NiPt3Ag2 (P-3m1) by DFT-r2SCAN => d ln M/d ln V 0.55, hydrostatic bulk modulus 186 GPa
La2YAg2 (P4/mbm) by DFT-r2SCAN => bulk modulus K 51 GPa
tetragonal Sc4FePt3 (P4/mmm) by DFT-r2SCAN => Fe magnetic moment 2.37 μB
tetragonal ZrVCu2Ge4 (P4mm) by DFT-r2SCAN => magnetization 0.008 T, spin polarization P at the Fermi energy -9 %
tetragonal La2Pt3ZnGa4 (P-4m2) by DFT-r2SCAN => reflectance at a wavelength of 450 nm 50 %, reflectance at a wavelength of 550 nm 55 %, reflectance at a wavelength of 633 nm 57 %, reflectance at a wavelength of 650 nm 58 %
cubic HfNiZnAl (F-43m) by DFT-r2SCAN => reflectance at a wavelength of 450 nm 42 %, reflectance at a wavelength of 550 nm 41 %, reflectance at a wavelength of 633 nm 49 %, reflectance at a wavelength of 650 nm 50 %
FeRu2(CO)6Cl6·8H2O (P-1) by r2SCAN+U+rVV10 shifted to the HSE06 gap => refractive index (589 nm, 34° from c) 1.78, principal refractive index at 589 nm (21° from b) 1.81, index of refraction at 49° to the a-axis for a wavelength of 589 nm 1.85
cubic TaNb3 (Fm-3m) by DFT-r2SCAN => DOS(EF) (with SOC) 1.39 per eV per atom, cohesive energy including spin-orbit coupling 6.64 eV per atom
monoclinic Y2In2Ga (C2/m) by DFT-r2SCAN => closest In–Ga contact distance 2.75 angstrom, closest Y–In contact distance 3.11 angstrom
monoclinic Ce(OH)2Cl (P21/m) by r2SCAN+U => C44 34.1 GPa, C55 12.5 GPa, C66 42.4 GPa, C15 -4.1 GPa, C25 4.2 GPa, C35 -1.1 GPa
orthorhombic Mn5SiC (Cmcm) by DFT-r2SCAN => E_f -0.18 eV per atom
tetragonal TiNb4Mo5 (P4/mmm) by DFT-r2SCAN => E_f -0.10 eV per atom
rhombohedral KHoS2 (R-3m) by GW (G0W0 from r2SCAN) (remark: 4f levels left out) => theoretical band gap 4.07 eV
orthorhombic La6Zn5 (Immm) by DFT-r2SCAN => ωp 2.90 eV, rms band velocity at the Fermi level 2.96 ×10⁵ m/s, resistivity–mean free path product (ρλ) 18.8 ×10⁻¹⁶ Ω m², lowest free-carrier plasma energy 2.72 eV, max. plasma freq. 3.00 eV, resistivity scaling figure of merit ρλ for the best axis 17.8 ×10⁻¹⁶ Ω m²
Ca2Ag3GaSn4 (P-4m2) by DFT-r2SCAN => ε1 at 633 nm 0.82, dielectric loss factor ε″ at 633 nm wavelength 21
hexagonal YIrB (P-6m2) by DFT-r2SCAN => worst-axis ρ0λ 11.8 ×10⁻¹⁶ Ω m²